diamond-cubic Ge (Fd-3m), Fe_Ge defect, at the measured lattice, charge -2, spin 2, about D2d symmetry, nucleus: Ge with 1 Fe at 2.40 Å and 3 Ge at 2.44 to 2.45 Å, 2.4 Å from the atom with the most spin, mean of 4 alike by r2SCAN on HSE06 geometries => net spin on the atom (in its Voronoi cell) 0.019 electrons
sigma-5 (310)[001] symmetric tilt grain boundary in fcc Cu with V impurity, one solute atom per 0.81 nm² by r2SCAN (remark: not checked against measurements) => free-surface segregation energy from a substitutional site in bulk Cu (negative if bound) (solute left where the cleavage finds it) 0.07 eV
splitting of CHC(C)O* into co-products CCO* and CH* on the (100) face of iridium by harmonic transition-state theory on RPBE//rev-vdW-DF2 => log10 of the forward rate constant in s⁻¹ (200 °C) 5.8, log10 of the forward rate constant in s⁻¹ (300 °C) 7.2, log10 of the forward rate constant in s⁻¹ (400 °C) 8.2, log10 of the backward rate constant in s⁻¹ (300 °C, per site at unit coverages) -3.1
α-cristobalite SiO2(101) with 4.9 single silanols per nm², after adding 2.5 HCl per nm², one impact of a neutral 25 eV Ar atom, incident along the normal, on a line that passes 1.64 Å from O 0.3 Å below the top and 1.97 Å from H at the top, slab at 0 K by RPBE on r2SCAN geometries (remark: not checked against measurements; a longer run might end differently; one trajectory, not a mean) => lasting energy change (of the relaxed slab and whatever left it, at rest, over the untouched slab and the free projectile) 0.52 eV
breaking of the Ga-Sb bond in a cluster model of GaSb, Ga(OH)2(H2O)-SbH2, on reaction with HF in the aqueous phase, 3 further explicit waters, etchant at 1 mol/L, a path on which the metal first binds the new group by ωB97M-V/C-PCM//B3LYP-D4 (remark: this method missed its lab check; includes the metal's uptake of water; the metal may hold too few waters) => Gibbs energy of the product complex relative to the separated reactants (25 °C) -12.9 kJ/mol
breaking of the Sc-O bond in a cluster model of Sc2O3, ScCl2(H2O)-OSc(OH)2(H2O), on reaction with HCl in the aqueous phase, 3 further explicit waters, etchant at 1 mol/L, its parts already together, an alternative to the lowest path found, a path on which the metal first binds the new group by ωB97M-V/SMD//B3LYP-D4 (remark: this method missed its lab check; the metal has fewer neighbors than in many solids, so may react far more easily than its film; the metal may hold too few waters; ωB97M-V's barriers on metals are below measured ones; forms with a further bridge, which can be much lower, were left out) => Gibbs energy barrier at 25 °C (largest rise from the reactants or any minimum reached first) 62.5 kJ/mol
monoclinic HfO2 (P21/c), In_Hf–Ta_Hf, in its lowest form at each charge by r2SCAN (remark: the supercell may bias an open shell's anisotropy; not checked against measurements) => slope of the formation energy with tensile biaxial strain in the (001) plane (charge -1, Fermi level at the valence band top) -24 meV/%, slope of the formation energy with tensile strain under uniaxial stress along [100] (charge -1, Fermi level at the valence band top) -52 meV/%
atomic H adsorbed on Si-terminated MnP-type RhSi(011) (axes b < a < c) precovered with 4.4 PF3 per nm², 1.58 nm² cell by rev-vdW-DF2 => net Bader charge on the adsorbate -0.62 e, work function change on adsorption 0.02 eV, highest harmonic wavenumber of the adsorbate 2079 cm-1